DFT results

Calculations on ordered Ba0.5Ca0.5TiO3 (#44) with DFT (PBEsol) yield a volume of 12.2 Å³/atom.
With PW91, we obtain for t-ZrO$_{2}$ (remark: doubtful: it includes the strain energy of another functional's geometry) an energy relative to the Pca21 structure of 12.57 meV/atom.
Calculations on GeSi$_{7}$ (I$\bar{4}$2m) ((001)-plane biaxial strain: -1%) with SevenNet-0 (machine-learned potential) yield a volume of 20.5 Å³/atom.
Calculations on CuV$_{3}$Ta$_{2}$ (P6$_{3}$/mmc) with DFT (PBE) yield a net moment of 0.00 μB/atom.
With optB88-vdW, we obtain for HfSiO4 (Fmmm) (-2.4% uniaxial strain along [010], other dimensions held) a mean electron mass of 0.73 m_e.
Calculations on InAlGaScO$_{6}$ (R3) (-1.5% uniaxial deformation along [0001]) with hybrid DFT (HSE06) yield a calculated band gap of 5.09 eV.
Calculations on CdBaPF (P4/nmm) ((001)-plane biaxial strain: +3%) with HSE06@PBE yield a calculated smallest direct gap of 1.604 eV.
Calculations on Zn$_{2}$Hg$_{2}$S$_{3}$Se (P3m1) with PET-OMAD-S (machine-learned potential) yield an energy of formation of -0.45 eV/atom.
Calculations on Cd$_{4}$S$_{2}$SeTe (P3m1) with DFT (PBEsol) yield a volume of 27.9 Å³/atom.
With DFT (PBE), we obtain for GaInN$_{2}$ (P3m1) (+3% [11$\bar{2}$0] uniaxial strain, lateral dimensions fixed) an energy relative to the unstrained cell of 8.475 meV/atom and a uniaxial stress, positive in tension of 6.471 GPa.
With PET-OMat-S (machine-learned potential), we obtain for V$_{2}$EuBaO$_{6}$ (P4/mmm) a volume of 12.4 Å³/atom.
With SevenNet-l3i5+D3(BJ) (machine-learned potential), we obtain for Ti$_{2}$SrBaO$_{6}$ (Fm$\bar{3}$m) (applied [001]–[110] shear of +2.25%) an energy relative to the unstrained cell of 2.131 meV/atom and a shear stress of 2.440 GPa.